| crystal | space group | functional | result |
|---|---|---|---|
| WCO | C2/m | r2SCAN | density of electronic states g(E) within roughly 0.2 eV on either side of the Fermi level 0.347 states/eV per atom |
| MgHgZnO₃ | P3m1 | revPBE | formation energy per atom -1.49 eV/atom |